formula	space group	case	theory	surface energy σ [J m-2]
Pt5AlP	P4/mmm	(112) surface	r2SCAN	1.6
TlCo2Th2	Pmmn	(001) facet, nonmagnetic calculation	r²SCAN+rVV10	1.0